First-principles data

| crystal | space group | system | functional | remark | local p-channel spin population (PAW-sphere projection) [electrons] |
|---|---|---|---|---|---|
| wurtzite ZnO | P63mc | Os on Zn's site, charge +1, spin 3/2, about Cs symmetry, nucleus: O with 4 Zn at 1.97 to 1.98 Å, 3.44 Å from the atom with the most spin | HSE06 | the ground state is unsure | 0.017 |
| sinoite (Si2N2O) | - | Cr_Si, charge 0, spin 1, about C1 symmetry, nucleus: N with 2 Si at 1.71 to 1.72 Å and 1 Cr at 1.82 Å, 1.82 Å from the atom with the most spin | HSE06 | - | -0.018 |